DFT results

Q: What does rev-vdW-DF2 give for 3R-TaS2 (under uniaxial strain of +1% in the [1-100] direction)?
A: The computed VBM–CBM gap is 0.00 eV.

Task: estimate the DFT (PBEsol) result for RuIr2Co2 (P-3m1, #164) (spin spiral, turn angle 120°).
Answer: net spin moment 0.00 μ_B/atom

Q: What does DFT (LDA) give for 1T-SiTe2 (P-3m1) (-1.2% uniaxial strain along [1-100])?
A: The DOS within ~0.2 eV of E_F is 0.456 states/eV per atom, the average band velocity magnitude at E_F is 5.802 10⁵ m/s, the ΔE vs. the undeformed cell is 0.747 meV per atom and the axial stress under uniaxial loading (tensile positive) is -0.733 GPa.

Q: What does PET-OMat-S (machine-learned potential) give for Sr2Ni4Mg3Zn3 (P2/m, #10)?
A: The atomic volume is 18.7 Å3/atom.

Q: What does DFT (r2SCAN) give for Pt5InGe (P4/mmm, #123)?
A: The DOS within ~0.2 eV of E_F is 0.428 states/eV per atom, the G_VRH is 70.20 GPa, the VRH Young's modulus is 189.6 GPa, the elastic constant C11 is 282.9 GPa, the elastic constant C12 is 192.7 GPa and the elastic constant C13 is 165.9 GPa.

Q: What does DFT (r2SCAN) give for Ti3NbN (Pm-3m)?
A: The formation enthalpy is -0.83 eV per atom.

Task: estimate the r²SCAN+rVV10 result for Ge2Si3C7 (Amm2, #38) (at a pressure of 2 GPa).
Answer: volume strain ε_V -4.807 %

Task: estimate the DFT (PBEsol) result for Ti7InN2 (Fm-3m).
Answer: B_0 172 GPa